Computed values

r2SCAN meta-GGA predicts that tetragonal lanthanum palladium germanide LaPd2Ge2 (P4/nmm) has a La 5d electron count per atom (filled states) of 2.1, an occupied La 5d band centre relative to EF of -2.50 eV, a La 4f electron count per atom (filled states) of 0.2, an occupied La 4f band centre relative to EF of -1.97 eV, a Pd 4d electron count per atom (filled states) of 9.2 and an occupied Pd 4d band centre relative to EF of -3.61 eV. HSE06 hybrid DFT gives monoclinic ordered Sn0.5Ge0.5S2 (C2/m) a computed Eg (direct) of 2.00 eV, a computed energy gap including spin-orbit interaction of 1.79 eV and a computed minimum direct band gap with spin-orbit coupling of 1.99 eV.